Calculations on N_i in c-silicon (neutral charge state, 1 unpaired electron, defect concentration 1 × 10²⁰ cm⁻³, T = 300 K, RTA) with r²SCAN + T-matrix and Boltzmann transport (remark: this method missed its lab check; leaves out scattering by the defect's spin or reorientation) yield a phonon frequency (below which 50% of the heat is carried) of 1.7 THz and a phonon mean free path (below which 50% of the heat is carried) of 1600 nm. Calculations on the reaction Mo(CO)3(cht·H)* + H2 → MoH(CO)3(cht·H)* + H* (with that H on an atom that held the fragment) on amorphous SiO2 with 4.1 OH per nm², carrying the product of O-H* + Mo(cht)(CO)3 → O-Mo(CO)3(cht·H)* (1.45 nm² cell) with optB88-vdW//r²SCAN+rVV10 (remark: not checked against measurements; a product has no bond to the surface, and might desorb; one patch of a glass that a learned potential made; other bonds change too; the reference surface relaxed to a lower form; the slab has a lower form) yield a reaction energy (from the separated reactants to the adsorbed products) of 0.25 eV. With LAK on r²SCAN geometries, we obtain for a Ga atom (bonded to 4 O; 3.72 Å from the defect) at interstitial H (charge -1; as a hydroxyl; nearest metals Ga at 2.4 Å, Zn at 2.5 Å, Zn at 2.5 Å, Zn at 2.9 Å and Ga at 3.1 Å) in underdense amorphous InGaZnO4 of density 5.53 g/cm³ (remark: such values missed their lab check; a learned potential made the glass; it may ionize in a larger cell; metals trap two of the electrons, and in HSE06 such forms are almost never as stable as charge +1; includes a lasting rearrangement of the glass) a quadrupole coupling C_Q of ⁷¹Ga of 15.7 MHz. With RPBE on rescaled r²SCAN geometries, we obtain for N trapped at a vacancy of Si in RhSi (Pnma) (N next to 2 Si and 3 Rh, including the vacancy's formation, N taken from NH3 with release of H2, removed Si referred to the pure element) (remark: not checked against measurements) a solution energy (without zero-point energy) of 5.01 eV and a solution energy (with zero-point energy from r2SCAN) of 4.58 eV. Calculations on 4H-SiC (P63mc) with Sn on 2.08% of the Si sites (1.0×10²¹ cm⁻³) (periodic array of neutral dopants, site beside 4 C (hexagonal), at the undoped r2SCAN lattice, site symmetry 3m, no spin-orbit coupling) with LAK on r²SCAN geometries (remark: not checked against measurements; another form is close in energy, and other methods may prefer it) yield a shift of the valence band edge on doping (aligned at the host's cores) of 0.007 eV, a spectral weight kept by the valence band edge of 97 %, a share of the valence band edge on Sn of 1.7 %, a shift of the conduction band edge on doping (aligned at the host's cores) of 0.008 eV, a spectral weight kept by the conduction band edge of 98 % and a share of the conduction band edge on Sn of 2.1 %. Calculations on a Si DB (three Si back bonds) with the DB atom replaced by B near the HfO2/Si(001) interface (at a depth of 0.6 Å in Si, measured from interface 1 between its upper (001) face and HfO2) with HSE06 hybrid DFT (remark: one site in one model; shallow levels aren't counted) yield a stable charge with the Fermi level at the VBM of Si of 0.00 e and a stable charge with the Fermi level at the CBM of Si of -1 e. With r²SCAN+rVV10//rev-vdW-DF2, we obtain for Cu(P(CH3)3)Cp adsorbed on Al-terminated θ-CuAl2(001) (remark: the same calculation in rev-vdW-DF2 missed its lab check) a formation energy (against Cu(P(CH3)3)Cp(g)) of -1.78 eV and a formation energy (against Cu(s), CH4(g), PH3(g) and H2(g)) of 6.79 eV. Calculations on Hf_Zn in zincite (zinc(II) oxide) (charge state +2, free-carrier scattering neglected, defect concentration 1 × 10²⁰ cm⁻³) with r²SCAN + T-matrix and Boltzmann transport (remark: this method missed its lab check on dopants that give free carriers; the defect's scattering is probably a little low; the change in the bonds probably reaches beyond the atoms calculated; the longest shear waves are probably too slow) yield a mean phonon-defect scattering rate from the force-constant change alone (0.5 THz) of 1.0 ns⁻¹ and a mean phonon-defect scattering rate from the force-constant change alone (1 THz) of 14 ns⁻¹. With rev-vdW-DF2, we obtain for copper phosphide (CuP10) (P-1) a highest phonon frequency, without LO-TO splitting of 466 cm-1, a zero-point energy of 0.052 eV/atom and a vibrational entropy at 298 K per mole of formula units of 260.0 J/(mol K). With PBE0-D3(BJ)//ωB97X-D3(BJ), we obtain for the gas-phase dissociative ionization e⁻ + SiCl(OMe)3 → Si(OMe)3 + Cl⁺ + 2 e⁻ (remark: not checked against measurements) a thermochemical threshold energy at 0 K of 18.03 eV. With r2SCAN meta-GGA, we obtain for an O atom (bonded to 1 Ga and 2 Zn; 2.77 Å from the defect) at an O vacancy (charge 0; the missing O was bonded to 1 In and 3 Zn; nearest metals In at 1.6 Å, Zn at 1.8 Å, Zn at 2.3 Å, Zn at 2.4 Å and Ga at 3.6 Å) in amorphous mixed oxide of indium, gallium and zinc in the atomic proportions 1:1:2 (remark: such values missed their lab check; a learned potential made the glass) a quadrupole coupling C_Q of ¹⁷O of 5.38 MHz and a field-gradient asymmetry η of 0.40. Calculations on the second intermediate in the aqueous oxidation of the Si-Ge bond of SiH(GeH3)(OH)-GeH3 (a cluster model of SiGe) by H2O2 (3 further explicit waters, etchant at 1 mol/L, multistep oxidation; at this point: adduct) with B3LYP-D4/C-PCM yield a Si-Ge distance (bond to the leaving group) of 2.394 Å. With rev-vdW-DF2, we obtain for Ta(C2H4)F4 adsorbed on the (110) facet of Al3Ta with Al as the terminating layer (remark: this method missed its lab check; some starts fell apart, so it may be short-lived) a formation energy (against Ta(s), CH4(g), HF(g) and H2(g)) of -4.64 eV. With scalar-relativistic r²SCAN, we obtain for an isolated pair of neutral Li and Hg atoms (lowest electronic state found) a highest occupied orbital energy (0.4 Å apart) of -4.40 eV, a highest occupied orbital energy (0.45 Å apart) of -4.34 eV, a highest occupied orbital energy (0.5 Å apart) of -4.33 eV, a highest occupied orbital energy (0.6 Å apart) of -4.32 eV, a highest occupied orbital energy (0.7 Å apart) of -4.22 eV and a highest occupied orbital energy (0.8 Å apart) of -3.98 eV. Calculations on the etch step *NH + HCl(g) → Cl (on 1 Ga) + *NH-H (HCl splitting its H-Cl bond) on GaN(10-10) passivated with a single NH2 on every outermost Ga and a single H on every outermost N (lateral cell size: 0.99 nm²) with r²SCAN+rVV10 (remark: the saddle covers only a later part of the step; so low a frequency is only rough) yield a lower bound on the transition state's imaginary frequency of 42 cm-1. Calculations on a Zr atom (bonded to 7 O at 2.08 to 2.40 Å; 6.0 Å into the amorphous ZrO2 from the interface) in a stack of amorphous ZrO2 on amorphous Al2O3 with r²SCAN ΔSCF on HSE06 geometries (remark: atoms' shifts narrowly missed their lab check; one small model of the interface) yield a core-level Zr 3d binding-energy shift (relative to the mean line inside the amorphous ZrO2) of -0.05 eV.